First-principles data

crystal; symmetry; system; method; density of states within about 0.2 eV of the Fermi level [states/eV per atom]
Pd8AuZn2; No. 12; (100)-oriented surface, 13.1 Å film; HISS; 0.436
B19 WIr; Pmma; (110) surface, 10.5 Å film; DFT (r2SCAN); 0.764